## monoclinic LaCoC2 (lanthanum cobalt carbide) (space group Cc, #9), (010) surface plane, 5.4 Å film
r²SCAN results
calculated smallest direct gap: 0.350 eV